DFT results

Lu2BiO4Br (space group Amm2)
functional: r2SCANh
formation enthalpy: -2.83 eV/atom

ThUPdPt5 (space group P4/mmm)
functional: r2SCAN+rVV10
formation enthalpy: -0.96 eV/atom

sodium niobate (space group R32)
functional: r2SCAN
formation enthalpy: -2.61 eV/atom
measured: NaNbO3 (Pbcm): formation enthalpy = -1315.9 kJ/mol (298 K)

AuSiP (space group R3m)
functional: r2SCAN
formation enthalpy: -0.24 eV/atom

Zr2Pd3CuIn2 (space group R3m)
functional: r2SCAN
formation enthalpy: -0.63 eV/atom

PtSnS (space group Pmn21)
functional: PBE
formation enthalpy: -0.55 eV/atom

WMoBr6 (space group P-31m)
functional: r2SCAN+U+rVV10
formation enthalpy: -0.75 eV/atom

ScCu4Be (space group P-6m2)
functional: r2SCAN
formation enthalpy: -0.12 eV/atom